DFT results

When SnSTe (Pmc2$_{1}$) is calculated with HSE06+D3(BJ), the theoretical band gap is 0.00 eV.
When PbCd$_{4}$Te$_{5}$ (Imm2) is calculated with vdW-DF3-opt2 (remark: doubtful: it includes the strain energy of another functional's geometry), the formation energy is -0.31 eV per atom.
We ran LDA on RhPt$_{3}$ (P4/mmm) (with +2.4% equibiaxial strain applied parallel to (001)) and found that its density of states within about 0.4 eV of the Fermi level is 1.604 states/eV per atom.
When V$_{8}$Cr (I4/mmm) is calculated with SevenNet-l3i5 (machine-learned potential), the volume is 13.2 Å³ per atom.
When copper replacing nickel (Cu$_\text{Ni}$) (site 5 of 5) in Fe$_{3}$Co$_{2}$Ni$_{5}$ (P3m1) (dopant: Cu, 20%) is calculated with LDA, the density of states within about 0.4 eV of the Fermi level is 1.403 states/eV per atom, the spin polarisation near the Fermi level is -16.60 %, the net spin moment of the cell is 10.92 μB and the largest spin moment on one atom is 2.060 μB.
When the (1 1 0) surface of W$_{2}$PtPd$_{3}$ (Pmm2) (film thickness 9.0 Å) is calculated with PBEsol, the density of states within about 0.2 eV of the Fermi level is 0.597 states/eV per atom.
We ran PBEsol on a neutral ruthenium monovacancy (V$_\text{Ru}$) (site 1 of 4) in ordered Ta$_{0.5}$Nb$_{0.5}$Ru$_{2}$Rh (Pmm2) (relative to the pure elements, supercell of 32 atoms) and found that its formation energy is 2.74 eV.
When a (010)-oriented film of ordered Mg$_{0.5}$Hg$_{0.5}$S (roughly 9 angstroms thick, using the ordered phase's crystallographic axes, outermost mercury atoms replaced by cadmium) is calculated with vdW-DF3-opt1, the theoretical smallest direct gap is 1.419 eV.
When the (100) surface of YFe4Si2 (P42/mnm) (7.0 Å film) is calculated with MS-B86bl, the density of states within about 0.2 eV of the Fermi level is 0.637 states/eV per atom, the spin polarisation near the Fermi level is -11.97 % and the largest spin moment on one atom is 2.153 μB.
When lithium replacing hafnium (Li$_\text{Hf}$) in rocksalt HfN (dopant: Li, 25%) is calculated with BLYP, the density of states within about 0.4 eV of the Fermi level is 0.120 states/eV per atom.
We ran MACE-MPA-0 (machine-learned potential) on RuIrO$_{4}$ (I4$_{1}$md) and found that its shear modulus (Hill average) is 82.02 GPa, its Young's modulus (Hill average) is 221.7 GPa, its highest zone-centre vibration of the computed cell is 625.1 cm⁻¹, its energy of mixing from RuO2 and IrO2 in the P42/mnm structure is -6.221 meV/atom, its Poisson's ratio (Hill average) is 0.351 and its longitudinal speed of sound in a polycrystal is 6.315 km/s.
We ran SG4 on the (0 0 1) surface of CaMgS$_{2}$ (Cmcm) (film thickness 16.4 Å) and found that its theoretical band gap is 3.01 eV.